Calculated properties

[LAK] c-boron nitride, Pd-on-B substitution (Pd_B), on 1 of 27 sublattice sites: total spin magnetic moment of the cell = 3 μB, maximum spin magnetic moment on a single atom = 1.343 μB
[r2SCAN] trigonal HfSi2C3 in P3m1, Al-on-Si substitution (Al_Si) (site 4 of 4), with 6.25% aluminum (remark: doubtful: the moment doesn't fit the electron count, so bands are partly filled on this k-mesh): total spin magnetic moment of the cell = 0.748 μB, maximum spin magnetic moment on a single atom = 0.077 μB